DFT results

We ran transition-state theory on HSE06-D3(BJ)//r2SCAN+rVV10 with a ωB97M-V cluster correction on the reaction SiHCl3(g) → SiHCl2* + Cl* (dissociative adsorption) at two bonded surface atoms (bare Si and bare Si) on otherwise hydrogen-covered silicon (110) surface (surface cell area 1.25 nm²) (remark: r2SCAN+rVV10 missed its lab check on barriers) and found that its log10(k/s⁻¹) from the adsorbed state at 800 °C is 10.7 and its log10(k/s⁻¹) from the adsorbed state at 1000 °C is 10.8.
We ran transition-state theory on r2SCAN+rVV10 on the reaction Cl* + H* → HCl(g) (recombinative desorption) at neighbouring atoms of two dimers in one row (Ge-Cl and Ge-H) on otherwise H-covered Si(001)-2×1, with its top two layers of Ge (surface cell area 2.36 nm²) (remark: this method missed its lab check on barriers; the products lie above the transition state; the saddle may be that of another motion) and found that its lg(k/s⁻¹) at 400 °C is -1.1, its lg(k/s⁻¹) at 600 °C is 2.5, its lg(k/s⁻¹) at 800 °C is 4.7 and its lg(k/s⁻¹) at 1000 °C is 6.3.
We ran transition-state theory on ωB97M-V//r2SCAN+rVV10 with a CCSD(T) cluster correction on the reaction SiH2* → Si* + H2(g) (elimination from an adsorbed fragment; the group's H leaves with one of its own H atoms) bridging neighbouring atoms of two dimers in one row (Ge and Ge) on H-terminated Ge(001)-(2×1) except at the reaction site (surface cell area 2.56 nm²) (remark: not checked against measurements) and found that its lg(k/s⁻¹) at 300 °C is -4.5, its lg(k/s⁻¹) at 400 °C is -1.8 and its lg(k/s⁻¹) at 500 °C is 0.2.
We ran transition-state theory on r2SCAN+rVV10 on the reaction O-Hf(NEtMe)3* + H2Se → O-Hf(NEtMe)2(SeH)* + HNEtMe (co-reactant's ligand exchange; following O-H* + Hf(NEtMe)4 → O-Hf(NEtMe)3* + HNEtMe; the grafted Hf is bonded to one O and one OH of the surface) on OH-terminated α-cristobalite SiO2(101), 4.9 single SiOH/nm² (surface cell area 1.63 nm²) (remark: this method missed its lab check on barriers; a lower path may exist) and found that its log10(k/s⁻¹) from the adsorbed state at 300 °C is 7.6 and its log10(k/s⁻¹) from the adsorbed state at 400 °C is 8.3.